Simulation summary

Compound  Case  Functional  Remark  Result
InGaZnO4 in the amorphous phase  O atom (bonded to 1 In, 1 Ga and 2 Zn at 1.97 to 2.16 Å), defect-free quenched configuration #7  LAK on r2SCAN geometries  such values missed their lab check; a learned potential made the glass  ¹⁷O quadrupolar coupling constant C_Q -1.78 MHz
SiH3(NiPr2) on amorphous SiO2 with 4.1 OH/nm²  molecularly adsorbed at 0.69 per nm²  r2SCAN+rVV10  this method missed its lab check; one small patch, and a learned potential made the glass; the surface is metastable, as it has a lower form; at best metastable, as a reacted form is lower in r2SCAN+rVV10  adsorption energy, negative when adsorption is favourable -0.88 eV